At the r2SCAN level, NiAuSb<sub>4</sub> (P4/mmm, tetragonal) shows a mean atomic volume of 24.1 Å3/atom.
At the r2SCAN+D3(BJ) level, Zr2VS4Se2 (Cm) shows a mean atomic volume of 21.7 Å3/atom.
At the SevenNet-l3i5 (machine-learned potential) level, In<sub>3</sub>GaN<sub>2</sub>As<sub>2</sub> (Cm, monoclinic) shows a mean atomic volume of 20.3 Å3/atom.
According to HSE06, CuPt (Pmma, orthorhombic) has a mean atomic volume of 13.6 Å3/atom.
According to r2SCAN+rVV10, Cu<sub>2</sub>CoAl<sub>4</sub> (P4/mmm, tetragonal) has a mean atomic volume of 13.5 Å3/atom.
At the PBEsol level, TaFe2P2 (P-3m1) shows a mean atomic volume of 12.9 Å3/atom.
At the PET-MAD-S 1.6+D3(BJ) (machine-learned potential) level, As<sub>2</sub>SO<sub>2</sub> (C2, monoclinic) (biaxial ε<sub>∥</sub> = +3%, (001) plane) shows a mean atomic volume of 20.3 Å3/atom.
At the PBEsol level, SbBi<sub>3</sub> (Im-3m, cubic) shows a mean atomic volume of 32.3 Å3/atom.